Simulation summary

| crystal | space group | system | functional | remark | result |
|---|---|---|---|---|---|
| CaYPt2 | Fm-3m | (110) slab, thickness t = 9.7 Å | r2SCAN+SOC | doubtful: it includes the strain energy of another functional's geometry | surface energy γ 1.0 J/m2 |
| In4AlN5 | Cm | neutral N vacancy (site 1 of 5), 30-atom supercell, referenced to the pure elements | HSE06 | doubtful: it includes the strain energy of another functional's geometry | defect formation enthalpy ΔHf 2.3 eV |